Computed values

crystal; space group; system; theory; remark; maximum binding energy among the configurations examined (attraction positive) [eV]
Cu; Fm-3m, cubic; complex of an interstitial N atom and a substitutional P_Cu defect, supercell size: 108 sites; r²SCAN; not checked against measurements; 0.471